{"formula": "Ta2W2Se5Te3", "sg": "P1", "case": "neutral Se vacancy (site 4 of 5), 24-atom cell, from the pure elements", "xc": "rev-vdW-DF2", "formation energy [eV]": 2.97}